Simulation summary

RuTa2N3 (P-62m)
functional: PBEsol
cell volume per atom: 10.9 Å^3/atom

NiRu (R-3m)
functional: MACE-MPA-0 (machine-learned potential)
remark: without LO-TO splitting
highest optical phonon frequency at Γ: 174 1/cm

NiYSb (F-43m), +3.6% (001) biaxial strain
functional: PBEsol
lowest zone-center optical phonon frequency (negative if imaginary): 144.6 1/cm

Nb2WCN2 (P-6m2)
functional: PBEsol
basal-plane ρλ: 17.32 10⁻¹⁶ Ω m²
out-of-plane (c-axis) ρλ product: 140.1 10⁻¹⁶ Ω m²
Voigt-Reuss-Hill Poisson ratio ν_VRH: 0.246
longitudinal sound velocity vl (polycrystalline): 7.587 km/s
transverse elastic wave velocity in the polycrystal: 4.401 km/s
elastic Debye temperature θD: 661.5 K